{"formula": "Cl–Si(100)(2×1) with one Si–Cl bond per dimer atom", "case": "C atom (in C6H10; bonded to 3 H and C; one of 2 alike) of reacted 3-hexyne (turned into C6H10Cl (with Cl from the slab, on Si)), θ = 0.85 nm⁻²", "xc": "PBEsol ΔSCF on r²SCAN+rVV10 geometries", "remark": "other products may be lower", "C 1s XPS peak position on a binding-energy scale zeroed at the adsorbate-free surface's vacuum level and calibrated with one measured line [eV]": 289.83}
{"formula": "α-cristobalite SiO2(101) slab with single (Q3) silanols at a coverage of 4.9 nm⁻²", "case": "C atom (in C2H5Al; bonded to 2 H and Al) of the adsorbed product of the step O-AlMe2* + H → O-AlMe(CH2)* + H2 (earlier: AlMe3 monomer binds at O-H and loses Me as CH4), θ = 0.61 nm⁻²", "xc": "r²SCAN ΔSCF on r²SCAN+rVV10 geometries", "remark": "its lab check passed, but had no case like this; the product may have lower forms; less sure, as electrons probably drifted into a level that the hole pulls down; about the mean of a spin-split line", "C 1s XPS peak position on a binding-energy scale zeroed at the adsorbate-free surface's vacuum level and calibrated with one measured line [eV]": 289.74}
{"formula": "H/Ru(0001) (1 ML, fcc hollow)", "case": "C atom (bonded to 3 H and N; one of 8 alike) of intact adsorbed Hf(NMe2)4, θ = 0.99 nm⁻²", "xc": "PBEsol ΔSCF on r²SCAN+rVV10 geometries", "remark": "its lab check passed, but had no case like this; partly dissociated, with a bond stretched by over 18%; a bond of the surface opens", "E_B(C 1s) (E_F = 0, calibrated to one experimental line) [eV]": 285.27}
{"formula": "hydroxylated monoclinic HfO2(-111), with 2.3 terminal OH and 2.3 bridging OH per nm²", "case": "C atom (bonded to H and 2 N; C-N 1.33 Å) of intact adsorbed 1,2,4-triazole, coverage 0.76 per nm²", "xc": "r²SCAN ΔSCF on r²SCAN+rVV10 geometries", "remark": "its lab check passed, but had no case like this", "C 1s XPS peak position on a binding-energy scale zeroed at the adsorbate-free surface's vacuum level and calibrated with one measured line [eV]": 292.09}
{"formula": "clean Mo(110) surface", "case": "C atom (in C5H15N2Si; bonded to 3 H and N; C-N 1.47 Å; one of 2 alike) of reacted SiMe2(NMe2)2 (split into C5H15N2Si (on Mo) and CH3 (on Mo)), θ = 0.89 nm⁻²", "xc": "RPBE ΔSCF on r²SCAN+rVV10 geometries", "remark": "its lab check passed, but had no case like this; other products may be lower", "E_B(C 1s) (E_F = 0, calibrated to one experimental line) [eV]": 285.69}
{"formula": "clean Ir(111) surface", "case": "C atom (in C4MoO4; bonded to O and Mo, and to Ir of the surface) of reacted Mo(CO)6 (split into C4MoO4 (on Ir) and 2 × CO (on Ir)), θ = 0.98 nm⁻²", "xc": "RPBE ΔSCF on r²SCAN+rVV10 geometries", "remark": "its lab check passed, but had no case like this; other products may be lower", "E_B(C 1s) (E_F = 0, calibrated to one experimental line) [eV]": 285.30}